Computed values

Compound; Case; Method; Remark; ¹⁷O quadrupolar coupling constant C_Q [MHz]
InGaZnO4 (amorphous); "O atom (bonded to 1 In, 1 Ga and 1 Zn; 3.04 Å from the defect) at an O vacancy (charge 0; the missing O was bonded to 1 In, 1 Ga and 1 Zn; nearest metals Ga at 1.7 Å, Zn at 1.8 Å, In at 2.4 Å, Zn at 3.2 Å and In at 3.4 Å)"; HSE06 on r²SCAN geometries; "such values missed their lab check; a learned potential made the glass; the sign means little, as η is near 1"; -5.66